DFT results

With HSE06, we obtain for P substituting for Se (site 1 of 8) in a sheet of HfTa2TiSe8 (1 in 32) (remark: doubtful: the cells may differ in a second way, such as a distortion that only some of them made, so their differences needn't come from the stated change) a DOS within ~0.4 eV of EF of 0.208 states/eV per atom.
Calculations on Pb incorporated on the Co sublattice (Pb_Co) in L21 Co2FeAl (1-in-16 replacement) with HSE06 yield a DOS within ~0.4 eV of EF of 0.131 states/eV per atom, a spin polarization ratio near the Fermi energy of 74.63 % and a largest on-site spin moment of 3.273 μ_B.
With HSE06, we obtain for Ba1 Cu2 P2 [P4/nmm] a DOS within ~0.4 eV of EF of 0.292 states/eV per atom.
Calculations on ScAg2Sb [P4/mmm] with r2SCAN+D3(BJ)-ATM+SOC yield a DOS within ~0.4 eV of EF of 0.282 states/eV per atom.
Calculations on a neutral Ir vacancy in TiIrGe [Pnma] (24-atom cell) with HSE06 yield a DOS within ~0.4 eV of EF of 0.442 states/eV per atom.
Calculations on half-Heusler ZrNiBi with r2SCAN yield a DOS within ~0.4 eV of EF of 0.688 states/eV per atom, a G_Hill of 44.38 GPa, an isotropic Young's modulus in the Voigt–Reuss–Hill (VRH) scheme of 117.8 GPa, an elastic tensor component C11 of 202.8 GPa, an elastic tensor component C12 of 69.14 GPa and an elastic tensor component C44 of 33.56 GPa.
Calculations on Sn incorporated on the Se sublattice (Sn_Se) (site 1 of 4) in 4H(a)-TaSe2 (1-in-32 replacement) with BEEF-vdW (remark: doubtful: the cells may differ in a second way, such as a distortion that only some of them made, so their differences needn't come from the stated change) yield a DOS within ~0.4 eV of EF of 0.536 states/eV per atom.
With r2SCAN+rVV10, we obtain for Ge4 La2 Ni3 Pt1 [P-4m2] a DOS within ~0.4 eV of EF of 0.577 states/eV per atom.
Calculations on MoPAs [C2/m] with PBEsol yield a DOS within ~0.4 eV of EF of 0.304 states/eV per atom.
With v2-sregTM, we obtain for Cl incorporated on the B sublattice (Cl_B) (9-fold site) in B4 Ti3 [C2/m] (1-in-20 replacement) a DOS within ~0.4 eV of EF of 0.327 states/eV per atom.
With r2SCAN, we obtain for Zn incorporated on the Al sublattice (Zn_Al) in Al2 La1 Sc1 [P4/mmm] (5% Zn-doped) a DOS within ~0.4 eV of EF of 0.572 states/eV per atom.
Calculations on In incorporated on the Au sublattice (In_Au) (next to 6 Au and 8 La) in Au3 La2 [I4/mmm] (1-in-15 replacement) with r2SCAN yield a DOS within ~0.4 eV of EF of 0.575 states/eV per atom.
Calculations on Co1 In8 Ir3 [P422] with PBEsol yield a DOS within ~0.4 eV of EF of 0.618 states/eV per atom and an alloy formation enthalpy from the I4/mcm parent compounds IrIn2 and CoIn2 of 4.135 meV/atom.
Calculations on neutral interstitial Y (Y_i) in Nb1 Si2 Ta1 Y2 [P-4m2] (24-atom simulation cell) with r2SCAN yield a DOS within ~0.4 eV of EF of 0.565 states/eV per atom.
With r2SCAN, we obtain for In2 La1 S4 [Cmmm] a DOS within ~0.4 eV of EF of 0.151 states/eV per atom.
With LDA, we obtain for Au2 Ca1 In1 [P63/mmc] a DOS within ~0.4 eV of EF of 0.389 states/eV per atom.